near-interface O vacancy in the nitrided SiO2/4H-SiC system on the polar (0001) and (000-1) faces, 0.6 Å into the amorphous SiO2 from interface 2, the C face, (000-1), of 4H-SiC against nitrided SiO2, total charge 0, reaction: Si-C + H2O → Si-OH + H-C | r2SCAN+rVV10 (remark: one path at one site in one model; an end point may not be fully relaxed; may include a change elsewhere in the stack; the path dips below its start; not checked against measurements) | energy of the initial state with respect to the neutral site plus free H2O: 0.18 eV
O vacancy near the interface of amorphous SiO2 on monolayer MoS2, 3.2 Å into the amorphous SiO2 from interface 1, total charge 0, reaction: Si-Si + H2O → Si-OH + H-Si | HSE06+D3(BJ) (remark: one path at one site in one model; an end point may not be fully relaxed; may include a change elsewhere in the stack; the reactants have a lower arrangement; not checked against measurements) | energy of the initial state with respect to the neutral site plus free H2O: -0.49 eV
intact Si–N bond close to the Si3N4/polar-face Al0.25Ga0.75N interface, 1.1 Å into the amorphous Si3N4 from interface 2, the N face, (000-1), of Al0.25Ga0.75N against Si3N4, total charge 0, reaction: Si-N + H2O → Si-OH + H-N | r²SCAN (remark: one path at one site in one model; the bonds that change differ from those named; an end point may not be fully relaxed; may include a change elsewhere in the stack; not checked against measurements) | energy of the initial state with respect to the neutral site plus free H2O: -0.13 eV